| Crystal | Case | Functional | Remark | Result |
|---|---|---|---|---|
| adsorbed CCHCH₂CCCH₂CH₂CO on Ir(211) | - | r2SCAN+rVV10//rev-vdW-DF2 | the same calculation in rev-vdW-DF2 missed its lab check | formation energy (against CH4(g), H2O(g) and H2(g)) 7.06 eV |
| amorphous In-Ga-Zn-O (In:Ga:Zn = 1:3:6) | Zn atom (neighbours O at 1.91, 1.91 and 2.06 Å; nearest metal Ga at 2.88 Å; 1.98 Å from the defect) at an O vacancy (charge +1; the missing O was bonded to 1 In, 1 Ga and 2 Zn; nearest metals Ga at 1.9 Å, Zn at 2.0 Å, Zn at 2.3 Å, In at 2.8 Å and Ga at 3.5 Å) | LAK on r2SCAN geometries | a learned potential made the glass; this form is never the stable one in HSE06 | net s spin on the atom (in its PAW sphere) 0.033 electrons; net p spin on the atom (in its PAW sphere) 0.040 electrons; net d spin on the atom (in its PAW sphere) 0.010 electrons |